Computed values

crystal & space group & system & theory & result & experiment \\
\hline
AlP & No. 136 & T/K = 300 & r²SCAN & lattice thermal conductivity 54 W/(m K); isotopically pure lattice thermal conductivity 54 W/(m K); lattice thermal conductivity in 100 nm grains 22 W/(m K); lattice thermal diffusivity 34 mm²/s; isochoric heat capacity 1.59 MJ/(m³ K); heat capacity weighted anharmonic linewidth percent of frequency 0.44 & AlP (zincblende, F-43m): thermal conductivity = 90 W/(m K) (298 K) \\
Zn$_{4}$SeS$_{3}$ & No. 215 & T/K = 600 & r²SCAN & lattice thermal conductivity 9.0 W/(m K); isotopically pure lattice thermal conductivity 9.2 W/(m K); lattice thermal conductivity in 100 nm grains 4.4 W/(m K); lattice thermal diffusivity 4.5 mm²/s; isochoric heat capacity 1.99 MJ/(m³ K); heat capacity weighted anharmonic linewidth percent of frequency 3.7 & - \\
Y6WO12 & R-3 & at 300 K & r²SCAN & lattice thermal conductivity (a) 4.1 W/(m K); lattice thermal conductivity (b) 4.1 W/(m K); lattice thermal conductivity (c) 5.4 W/(m K) & - \\
SrSe2 & I4/mcm & at 300 K & r2SCAN+rVV10 & lattice thermal conductivity 3.3 W/(m K); isotopically pure lattice thermal conductivity 3.3 W/(m K); lattice thermal conductivity in 100 nm grains 2.6 W/(m K); lattice thermal diffusivity 2.2 mm²/s; isochoric heat capacity 1.46 MJ/(m³ K); heat capacity weighted anharmonic linewidth percent of frequency 2.0 & - \\
SrLaGa$_{3}$O$_{7}$ & No. 35 & T/K = 300 & r²SCAN & lattice thermal conductivity 1.5 W/(m K); isotopically pure lattice thermal conductivity 1.5 W/(m K); lattice thermal conductivity in 100 nm grains 1.4 W/(m K); lattice thermal diffusivity 0.67 mm²/s; isochoric heat capacity 2.25 MJ/(m³ K); heat capacity weighted anharmonic linewidth percent of frequency 4.7 & - \\
Ag$_{4}$Bi$_{2}$O$_{5}$ & No. 52 & T/K = 300 & r²SCAN & lattice thermal conductivity 0.90 W/(m K); isotopically pure lattice thermal conductivity 0.91 W/(m K); lattice thermal conductivity in 100 nm grains 0.82 W/(m K); lattice thermal diffusivity 0.41 mm²/s; isochoric heat capacity 2.19 MJ/(m³ K); heat capacity weighted anharmonic linewidth percent of frequency 5.7 & - \\
MgCdZn$_{2}$S$_{4}$ & No. 121 & T/K = 300 & r²SCAN & lattice thermal conductivity 11 W/(m K); isotopically pure lattice thermal conductivity 11 W/(m K); lattice thermal conductivity in 100 nm grains 4.2 W/(m K); lattice thermal diffusivity 6.4 mm²/s; isochoric heat capacity 1.72 MJ/(m³ K); heat capacity weighted anharmonic linewidth percent of frequency 1.3 & - \\
Ba$_{3}$FeRhO$_{6}$ & No. 167 & T/K = 600 & r2SCAN+U & lattice thermal conductivity (a) 2.0 W/(m K); lattice thermal conductivity (b) 2.0 W/(m K); lattice thermal conductivity (c) 3.8 W/(m K) & - \\